Computed values

Crystal & Space group & System & Functional & Remark & Result \\
\hline
Si dangling bond back-bonded to three Si atoms near the HfSiO$_4$/Si(001) interface & - & 0.5 Å into the Si from interface 2, the lower (001) face of Si against HfSiO4, total charge 0, reaction: Si• + H2 → Si-H + H & LC-ωPBE & one path at one site in one model; the released atom ends up bonded, not free; an end point may not be fully relaxed; the same calculation in HSE06 missed its lab check & initial-state energy on the reaction path, measured from the bare neutral dangling bond and isolated H$_2$ 0.14 eV; ΔE(∞), reactants and products each at infinite separation 0.95 eV \\
Al(CH$_3$CH(CH$_2$)CH$_3$)2I adsorbed on the Al/Sc-terminated Al$_3$Sc(111) surface & - & - & rev-vdW-DF2 & this method missed its lab check; an adsorbate has partly split; some starts fell apart, so it may be short-lived & surface binding energy of the adsorbate, E$_b$ (negative if bound) -2.07 eV; energy of formation from Al(s), CH$_4$(g), HI(g) and H$_2$(g) 2.03 eV \\
C2(ads) → 2 C(ads) on Al$_3$Ta(110) (Al termination) & - & - & harmonic transition-state theory on RPBE//rev-vdW-DF2 & a much lower path may exist & log10(k$_f$/s⁻¹) at 200 °C -11.8; log10(k$_f$/s⁻¹) at 300 °C -7.4; log10(k$_f$/s⁻¹) at 400 °C -4.4; 300 °C reverse rate constant per site at unit coverages, log10(k/s⁻¹) 4.8 \\
gaseous InMe2⁻ & - & singlet, anion of: dimethylindium & ωB97X-D3(BJ) & - & In partial atomic charge (Hirshfeld) -0.16 e; q$_{Hirshfeld}$ per Me ligand -0.42 e \\
gas-phase reaction GaF3 + NH3 → GaF2(NH2) + HF & - & - & CCSD(T)//PBE0-D3(BJ) & not checked against measurements & ΔH$_{rxn}$ at 298 K 13.8 kJ mol⁻¹ \\
reaction CoH(tmeda)Cl* + H* → Co(tmeda)Cl* + H2* on Al/Co-terminated CoAl(110) & - & tmeda: tetramethylethylenediamine & harmonic transition-state theory on RPBE//rev-vdW-DF2 & - & 300 °C reverse rate constant per site at unit coverages, log10(k/s⁻¹) 6.1 \\
WC (tungsten carbide) & No. 187 & freestanding 4.12 nm (0001) film, 29-atomic-layer slab, W termination on both surfaces, 300 K, current ∥ [1$\bar{1}$00] & r²SCAN & not checked against measurements & ballistic conductance per unit width at E − E$_F$ = -0.2 eV 19.9 G₀/nm; ballistic conductance per unit width at E − E$_F$ = -0.1 eV 17.6 G₀/nm; ballistic conductance per unit width at E − E$_F$ = +0.1 eV 13.5 G₀/nm; ballistic conductance per unit width at E − E$_F$ = +0.2 eV 11.6 G₀/nm \\
a-In–Ga–Zn–O with cation ratio In:Ga:Zn = 2:1:1 & - & In atom (bonded to 7 O; 3.64 Å from the defect) at an O vacancy holding two H (charge 0; as two H on metals; the missing O was bonded to 3 In and 1 Zn; nearest metals In at 2.0 Å, In at 2.2 Å, In at 2.3 Å, Zn at 3.1 Å and Ga at 3.6 Å) & r²SCAN & such values missed their lab check, which had only other elements; a learned potential made the glass & ¹¹⁵In quadrupolar coupling constant C_Q -101 MHz; asymmetry η$_Q$ of the quadrupole coupling tensor 0.81 \\